CaCe2Os3Si3 (P4/nmm); r²SCAN; largest site-resolved magnetic moment: 0.92 Bohr magnetons; μ0M: 0.00 T; spin polarization ratio at the Fermi energy (absolute value): 0.0 %; energy by which FM order is favored over the best competing order: -6 meV per magnetic atom
tetragonal BaAl₂ (I4₁/amd); r²SCAN; largest site-resolved magnetic moment: 0.13 Bohr magnetons; μ0M: 0.11 T; spin polarization ratio at the Fermi energy (absolute value): 13 %; energy by which FM order is favored over the best competing order: 9 meV per magnetic atom
Li3Ti2V2O8 (C2/m); r²SCAN; largest site-resolved magnetic moment: 1.66 Bohr magnetons; μ0M: 0.00 T; energy by which FM order is favored over the best competing order: -43 meV per magnetic atom
tetragonal LiTi₃Ga₄ (P-4m2); r²SCAN; largest site-resolved magnetic moment: 0.77 Bohr magnetons; μ0M: 0.25 T; spin polarization ratio at the Fermi energy (absolute value): 38 %; energy by which FM order is favored over the best competing order: 26 meV per magnetic atom
monoclinic Ca₂Fe₂SbO₈ (C2); r²SCAN; largest site-resolved magnetic moment: 3.83 Bohr magnetons; μ0M: 0.00 T; energy by which FM order is favored over the best competing order: -48 meV per magnetic atom
monoclinic copper dichromate (CuCr₂O₇) (C2/c); r2SCAN+U (remark: the magnetic order is undecided); largest site-resolved magnetic moment: 0.66 Bohr magnetons; μ0M: 0.00 T; energy by which FM order is favored over the best competing order: 0.0 meV per magnetic atom
monoclinic CoFe₃Sc₂O₉ (Cm); r2SCAN+U; largest site-resolved magnetic moment: 3.80 Bohr magnetons; μ0M: 0.07 T; energy by which FM order is favored over the best competing order: -203 meV per magnetic atom
Ca7Gd2O10 (R-3m); r²SCAN; largest site-resolved magnetic moment: 6.79 Bohr magnetons; μ0M: 0.00 T; energy by which FM order is favored over the best competing order: -4 meV per magnetic atom
cubic RbNi₂F₆ (Fd-3m); r2SCAN+U; largest site-resolved magnetic moment: 1.45 Bohr magnetons; μ0M: 0.27 T; spin polarization ratio at the Fermi energy (absolute value): 100 %; energy by which FM order is favored over the best competing order: 21 meV per magnetic atom
hexagonal La₃Tm₃AuBi₂ (P-62m); r²SCAN (remark: 4f moments left out; the magnetic order is undecided); largest site-resolved magnetic moment: 0.17 Bohr magnetons; μ0M: 0.00 T; spin polarization ratio at the Fermi energy (absolute value): 0.0 %; energy by which FM order is favored over the best competing order: -1 meV per magnetic atom
orthorhombic Mn₂MoCl₆ (Pnnm); r2SCAN+U; largest site-resolved magnetic moment: 4.45 Bohr magnetons; μ0M: 0.32 T; energy by which FM order is favored over the best competing order: -27 meV per magnetic atom
tetragonal Co₂NiBe₂ (I4/mmm); r²SCAN; largest site-resolved magnetic moment: 1.64 Bohr magnetons; μ0M: 0.73 T; spin polarization ratio at the Fermi energy (absolute value): 52 %; energy by which FM order is favored over the best competing order: 9 meV per magnetic atom
monoclinic GdMg₃Ir₅B (P2/m); r²SCAN; largest site-resolved magnetic moment: 7.04 Bohr magnetons; μ0M: 0.00 T; spin polarization ratio at the Fermi energy (absolute value): 0.0 %; energy by which FM order is favored over the best competing order: -1 meV per magnetic atom
tetragonal niobium tetrafluoride (NbF₄) (I4/mmm); r²SCAN; largest site-resolved magnetic moment: 0.42 Bohr magnetons; μ0M: 0.00 T; energy by which FM order is favored over the best competing order: -91 meV per magnetic atom
trigonal vanadium(II) bromide (VBr₂) (P-3m1); r2SCAN+rVV10; largest site-resolved magnetic moment: 2.52 Bohr magnetons; μ0M: 0.00 T; energy by which FM order is favored over the best competing order: -34.6 meV per magnetic atom
tetragonal La₅CuCd₄ (P4/mmm); r²SCAN; largest site-resolved magnetic moment: 0.17 Bohr magnetons; μ0M: 0.02 T; spin polarization ratio at the Fermi energy (absolute value): 4 %; energy by which FM order is favored over the best competing order: 0.0 meV per magnetic atom